DFT results

Ag2BaIn2 in C2/c, monoclinic by r2SCAN -> formation energy -0.3 eV atom⁻¹